Calculated properties

GeSi7 in Pmm2 (under uniaxial strain of +3% in the [001] direction, other dimensions fixed) was studied in GFN1-xTB (tight binding), where its strain energy equals 7.513 meV atom⁻¹ and its uniaxial stress (tension positive) equals 3.514 GPa. Within r2SCAN+rVV10, WMo2Se2Te4 in P3m1 ((0001)-plane biaxial strain: -1%) is found to have a strain energy of 2.768 meV atom⁻¹ and an average in-plane stress (σ_xx + σ_yy)/2 (tensile > 0) of -1.826 GPa. Within MACE-MPA-0 (machine-learned potential), CuIn in P6_3/mmc (ε_[1-100] = +3%, uniaxial) is found to have a strain energy of 0.794 meV atom⁻¹ and a uniaxial stress (tension positive) of 0.366 GPa. NaLiZrSe3 in C2/m ((001)-plane biaxial strain: +1.6%) was studied in r2SCAN, where its strain energy equals 3.363 meV atom⁻¹ and its average in-plane stress (σ_xx + σ_yy)/2 (tensile > 0) equals 1.467 GPa. Within r2SCAN, zinc-blende gallium antimonide in F-43m ([110]–[001] shear strain: +1.5%) is found to have a strain energy of 0.863 meV atom⁻¹ and a shear stress component of 0.641 GPa. Within rVV10, Sc2SiGeSe6 in R3 (-4.5% biaxial strain in the (0001) plane) is found to have a strain energy of 38.18 meV atom⁻¹ and an average in-plane stress (σ_xx + σ_yy)/2 (tensile > 0) of -5.736 GPa. Within PET-OMAD-S (machine-learned potential), Mo2Ru2CoIrSi6 in Fmm2 (+3.6% shear strain between [010] and [001]) is found to have a strain energy of 2.846 meV atom⁻¹ and a shear stress component of 1.706 GPa. CaLa2Te3 in P-3m1 ([0001]–[1-100] shear strain: +3.6%) was studied in PET-OMat-S (machine-learned potential), where its strain energy equals 5.339 meV atom⁻¹ and its shear stress component equals 1.420 GPa. SrTiSb in I4/mmm ((110)-plane biaxial strain: +0.5%) was studied in MACE-MPA-0 (machine-learned potential), where its strain energy equals 0.369 meV atom⁻¹ and its average in-plane stress (σ_xx + σ_yy)/2 (tensile > 0) equals 0.422 GPa. Ti2CuAl3 in R-3m ((11-20)-plane biaxial strain: +0.75%) was studied in MACE-MPA-0 (machine-learned potential), where its strain energy equals 1.356 meV atom⁻¹ and its average in-plane stress (σ_xx + σ_yy)/2 (tensile > 0) equals 1.856 GPa. Within PBEsol, RbO2Cl in Cmcm ((001)-plane biaxial strain: +1%) is found to have a strain energy of 0.442 meV atom⁻¹ and an average in-plane stress (σ_xx + σ_yy)/2 (tensile > 0) of 0.354 GPa. SnPbGe4S2Te4 in Cm (+3% biaxial (001) strain at constant perpendicular cell length) was studied in r2SCAN, where its strain energy equals 10.43 meV atom⁻¹ and its average in-plane stress (σ_xx + σ_yy)/2 (tensile > 0) equals 1.869 GPa. Within SCAN+rVV10, Al2BAs3 in I-4m2 ((001)-plane biaxial strain: +0.75%) is found to have a strain energy of 1.036 meV atom⁻¹ and an average in-plane stress (σ_xx + σ_yy)/2 (tensile > 0) of 1.145 GPa. BaHfP2O8 in C2/m (-0.75% uniaxial strain along [001]) was studied in r2SCAN, where its strain energy equals 0.251 meV atom⁻¹ and its uniaxial stress (tension positive) equals -0.710 GPa. Within LDA, Zr3S2Se4 in P-3m1 ((0001)-plane biaxial strain: +1%) is found to have a strain energy of 2.086 meV atom⁻¹ and an average in-plane stress (σ_xx + σ_yy)/2 (tensile > 0) of 1.467 GPa. cubic double perovskite strontium aluminum niobate (+2% biaxial (001) strain at constant perpendicular cell length) was studied in MACE-MPA-0 (machine-learned potential), where its strain energy equals 10.75 meV atom⁻¹ and its average in-plane stress (σ_xx + σ_yy)/2 (tensile > 0) equals 6.655 GPa. Within Stillinger-Weber (force field), zinc sulfide in P6_3mc (+3% biaxial (0001) strain at constant perpendicular cell length) is found to have a strain energy of 17.17 meV atom⁻¹ and an average in-plane stress (σ_xx + σ_yy)/2 (tensile > 0) of 4.574 GPa. Li2RaGeSe4 in I-42m ((001)-plane biaxial strain: -1.6%) was studied in PET-MAD-S 1.6 (machine-learned potential), where its strain energy equals 2.180 meV atom⁻¹ and its average in-plane stress (σ_xx + σ_yy)/2 (tensile > 0) equals -0.806 GPa. Within SevenNet-l3i5 (machine-learned potential), anti-CdI2-type dititanium oxide (under uniaxial strain of +2% in the [1-100] direction, other dimensions fixed) is found to have a strain energy of 5.010 meV atom⁻¹ and a uniaxial stress (tension positive) of 6.437 GPa. Within optB88-vdW, Ca2Cd3Se4Te in Cm (ε_[100] = +1.5%, uniaxial) is found to have a strain energy of 1.298 meV atom⁻¹ and a uniaxial stress (tension positive) of 1.038 GPa. In4NP3 in R3m (+1% biaxial strain in the (0001) plane) was studied in PBEsol, where its strain energy equals 1.903 meV atom⁻¹ and its average in-plane stress (σ_xx + σ_yy)/2 (tensile > 0) equals 1.351 GPa. Within optPBE-vdW, B1 magnesium oxide (ε_[111] = +2.25%, uniaxial) is found to have a strain energy of 4.809 meV atom⁻¹ and a uniaxial stress (tension positive) of 7.462 GPa. Within r2SCAN, wolframite-type ScNbO4 in P2/c (+3% biaxial strain in the (001) plane) is found to have a strain energy of 18.43 meV atom⁻¹ and an average in-plane stress (σ_xx + σ_yy)/2 (tensile > 0) of 8.086 GPa. Sr2ScO3Cl in P4/nmm (ε_[110] = -3%, uniaxial) was studied in r2SCAN, where its strain energy equals 8.206 meV atom⁻¹ and its uniaxial stress (tension positive) equals -5.262 GPa.